Formula, Case, Functional, Remark, Result
ligand-exchange equilibrium [BF2(OH)(H2O)] + HF ⇌ [BF3(H2O)] + H2O in water, -, DLPNO-CCSD(T)/CBS//B3LYP-D4 plus ωB97M-V/SMD solvation with no outer waters, "not checked against measurements, and ωB97M-V/SMD's mean absolute error on binding constants is 8.1 log units", base-10 logarithm of the equilibrium constant at 25 °C 5.5
formation of [Zr(C4H4O6)(H2O)6]²⁺ from [Zr(OH)2(H2O)6]²⁺ and C4H6O6 with release of 2 H2O in aqueous solution, "ligand, in any protonation state: L-tartrate", r²SCAN-D4/SMD//B3LYP-D4 with no outer waters, "not checked against measurements, and ωB97M-V/SMD's mean absolute error on binding constants is 8.1 log units", base-10 logarithm of the equilibrium constant at 25 °C 7.9
ligand-exchange equilibrium [WO2F(OH)(H2O)2] + HF ⇌ [WO2F2(H2O)2] + H2O in water, -, DLPNO-CCSD(T)/CBS//B3LYP-D4 plus ωB97M-V/SMD solvation with no outer waters, "not checked against measurements, and ωB97M-V/SMD's mean absolute error on binding constants is 8.1 log units", base-10 logarithm of the equilibrium constant at 25 °C 5.1
aqueous equilibrium [TiO(OH)4]²⁻ + Cl⁻ + H⁺ ⇌ [TiO2Cl(OH)]²⁻ + 2 H2O, -, ωB97M-V/SMD//B3LYP-D4 with 12 explicit outer waters plus a DLPNO-CCSD(T) correction found without them, "not checked against measurements, and ωB97M-V/SMD's mean absolute error on binding constants is 1.8 log units", base-10 logarithm of the equilibrium constant at 25 °C 3.3
the aqueous equilibrium [Hf(OH)4(H2O)2] + CH3O3S⁻ + H⁺ ⇌ [Hf(CH3O3S)(OH)3(H2O)2] + H2O, "ligand, in any protonation state: methanesulfonate", ωB97M-V/C-PCM//B3LYP-D4 with no outer waters and a literature proton hydration energy, "not checked against measurements, and ωB97M-V/SMD's mean absolute error on binding constants is 8.1 log units", base-10 logarithm of the equilibrium constant at 25 °C 7.6
aqueous complexation reaction [TiO(H2O)5]2+ + NH3 = [TiO(NH3)(H2O)4]2+ + H2O, -, DLPNO-CCSD(T)/CBS//B3LYP-D4 plus ωB97M-V/SMD solvation with no outer waters, "not checked against measurements, and ωB97M-V/SMD's mean absolute error on binding constants is 8.1 log units", base-10 logarithm of the equilibrium constant at 25 °C 5.1
aqueous-phase conversion of [PtCl3(OH)(H2O)2] to [PtCl4(H2O)2] with uptake of Cl⁻ and H⁺ and release of H2O, -, LC-ωPBE-D3(BJ)/SMD//B3LYP-D4 with no outer waters and a literature proton hydration energy, "not checked against measurements, and ωB97M-V/SMD's mean absolute error on binding constants is 8.1 log units", base-10 logarithm of the equilibrium constant at 25 °C 12.4
ligand-exchange equilibrium [WO2(C2H4NO2)(OH)(H2O)] + C2H5NO2 ⇌ [WO2(C2H4NO2)(C2H5NO2)(OH)] + H2O in water, "ligand, in any protonation state: glycinate", DLPNO-CCSD(T)/CBS//B3LYP-D4 plus ωB97M-V/SMD solvation with no outer waters, "not checked against measurements, and ωB97M-V/SMD's mean absolute error on binding constants is 8.1 log units", base-10 logarithm of the equilibrium constant at 25 °C 3.2
solution-phase exchange [SbF2(OH)4]⁻ + HF ⇄ [SbF3(OH)3]⁻ + H2O (solvent: water), -, ωB97M-V/SMD//B3LYP-D4 with 12 explicit outer waters, "not checked against measurements, and ωB97M-V/SMD's mean absolute error on binding constants is 1.8 log units", base-10 logarithm of the equilibrium constant at 25 °C 3.5; standard molar Gibbs energy of reaction at 25 °C -19.9 kJ mol⁻¹
the aqueous equilibrium [WO(OH)3(H2O)2] + Cl⁻ + H⁺ ⇌ [WOCl(OH)2(H2O)2] + H2O, -, LC-ωPBE-D3(BJ)/SMD//B3LYP-D4 with no outer waters and a literature proton hydration energy, "not checked against measurements, and ωB97M-V/SMD's mean absolute error on binding constants is 8.1 log units", base-10 logarithm of the equilibrium constant at 25 °C 11.3
complexation reaction [ReO3(OH)(H2O)] + HF → [ReO3F(H2O)2] in water, -, ωB97M-V/C-PCM//B3LYP-D4 with no outer waters, "not checked against measurements, and ωB97M-V/SMD's mean absolute error on binding constants is 8.1 log units", base-10 logarithm of the equilibrium constant at 25 °C 3.1
complexation reaction [Ge(OH)4] + HF → [GeF(OH)3(H2O)] in water, -, ωB97M-V/SMD//B3LYP-D4 with 12 explicit outer waters plus a DLPNO-CCSD(T) correction found without them, "not checked against measurements, and ωB97M-V/SMD's mean absolute error on binding constants is 1.8 log units", base-10 logarithm of the equilibrium constant at 25 °C 1.1
ligand exchange [MoOCl(OH)3(H2O)]⁻ + H⁺ + Cl⁻ → [MoOCl2(OH)2(H2O)]⁻ + H2O in water, -, ωB97M-V/C-PCM//B3LYP-D4 with no outer waters and a literature proton hydration energy, "not checked against measurements, and ωB97M-V/SMD's mean absolute error on binding constants is 8.1 log units", base-10 logarithm of the equilibrium constant at 25 °C 5.0
[Sn(OH)6]2- + H4SiO4 = [Sn(H3SiO4)(OH)5]2- + H2O (aqueous), "ligand, in any protonation state: silicate", r²SCAN-D4/SMD//B3LYP-D4 with no outer waters, "not checked against measurements, and ωB97M-V/SMD's mean absolute error on binding constants is 8.1 log units", base-10 logarithm of the equilibrium constant at 25 °C 6.7
formation of [Hf(C2H3O2)(OH)(H2O)4]²⁺ from [Hf(OH)2(H2O)6]²⁺ and C2H4O2 with release of 3 H2O in aqueous solution, "ligand, in any protonation state: acetate", PBE0-D3(BJ)/SMD//B3LYP-D4 with no outer waters, "not checked against measurements, and ωB97M-V/SMD's mean absolute error on binding constants is 8.1 log units", base-10 logarithm of the equilibrium constant at 25 °C 7.5
solution-phase exchange [AsO2(OH)2]⁻ + C2H4O2 ⇄ [AsO2(C2H3O2)(OH)]⁻ + H2O (solvent: water), "ligand, in any protonation state: acetate", ωB97M-V/C-PCM//B3LYP-D4 with no outer waters, "not checked against measurements, and ωB97M-V/SMD's mean absolute error on binding constants is 8.1 log units", base-10 logarithm of the equilibrium constant at 25 °C -3.3
the aqueous equilibrium [TiO(SO4)(H2O)4] + HSO4⁻ + H⁺ ⇌ [Ti(SO4)2(H2O)4] + H2O, "ligand, in any protonation state: sulfate", PBE0-D3(BJ)/SMD//B3LYP-D4 with 12 explicit outer waters, "not checked against measurements, and ωB97M-V/SMD's mean absolute error on binding constants is 1.8 log units", base-10 logarithm of the equilibrium constant at 25 °C -5.1
ligand-exchange equilibrium [TaO(OH)3(H2O)2] + C3H7NO2 ⇌ [TaO(C3H7NO2)(OH)3(H2O)] + H2O in water, "ligand, in any protonation state: L-alaninate", r²SCAN-D4/SMD//B3LYP-D4 with 12 explicit outer waters, "not checked against measurements, and ωB97M-V/SMD's mean absolute error on binding constants is 1.8 log units", base-10 logarithm of the equilibrium constant at 25 °C 1.1
the aqueous equilibrium [Si(OH)4] + C2H5NO2 ⇌ [Si(C2H4NO2)(OH)3] + H2O, "ligand, in any protonation state: acetohydroxamate", ωB97M-V/SMD//B3LYP-D4 with no outer waters, "not checked against measurements, and ωB97M-V/SMD's mean absolute error on binding constants is 8.1 log units", base-10 logarithm of the equilibrium constant at 25 °C -1.5; standard molar Gibbs energy of reaction at 25 °C 8.5 kJ mol⁻¹
ligand-exchange equilibrium [Hf(OH)4(H2O)2] + C2H5NO2 ⇌ [Hf(C2H5NO2)(OH)4(H2O)] + H2O in water, "ligand, in any protonation state: glycinate", PBE0-D3(BJ)/SMD//B3LYP-D4 with 12 explicit outer waters, "not checked against measurements, and ωB97M-V/SMD's mean absolute error on binding constants is 1.8 log units", base-10 logarithm of the equilibrium constant at 25 °C 1.5